DFT results

Q: What does PBEsol+DMFT give for a (0001)-oriented slab of hafnium disilicide (HfSi2) (approx. thickness 11 Å, Nb instead of the outermost Hf)?
A: The largest paramagnetic-state d-shell local moment at long times is 0.215 μ_B, the largest instantaneous d-shell moment m_inst is 1.757 μ_B and the mass enhancement m*/m is 1.068.

Task: estimate the PBEsol result for a neutral Ru vacancy in Ru3Te8 (R-3) (33-atom cell, Ru-rich).
Answer: E_form 1.16 eV

Q: What does PBEsol give for Ga7AlAs8 (Cm)?
A: The a-axis length is 6.939 Å, the lattice parameter b is 4.006 Å and the c is 26.25 Å.

Task: estimate the OFR2 result for SrW4O12 (Im-3m).
Answer: electronic DOS in a window of about ±0.4 eV centered on the Fermi energy 0.141 states/eV per atom